Simulation summary

1. 4H-silicon carbide in P6₃mc, defect pair of scandium replacing silicon and interstitial fluorine, 4H polytype, charge +1, spin 1/2, on the quasi-cubic site of Si, about Cs symmetry, nucleus: Si with 4 C at 1.87 to 1.89 Å, 1.87 Å from the atom with the most spin, mean of 2 alike: HSE06 (remark: the isotropic part lacks core polarization) ²⁹Si HFC A_xx (principal value of smallest magnitude) 25.7 MHz, ²⁹Si A-tensor principal component of second-largest magnitude 26.7 MHz, silicon-29 hyperfine interaction along the principal axis of strongest coupling 27.5 MHz
2. diamond cubic Si in Fd-3m, Zn on Si's site next to interstitial Li, charge 0, spin 1/2, about C1 symmetry, nucleus: Si with 3 Si at 2.33 to 2.37 Å, 1 Zn at 2.50 Å and 1 Li at 2.68 Å, with the most spin: HSE06 (remark: probably depends on the cell's size; the isotropic part lacks core polarization) ²⁹Si HFC A_xx (principal value of smallest magnitude) -46.7 MHz, ²⁹Si A-tensor principal component of second-largest magnitude -47.7 MHz, silicon-29 hyperfine interaction along the principal axis of strongest coupling -126 MHz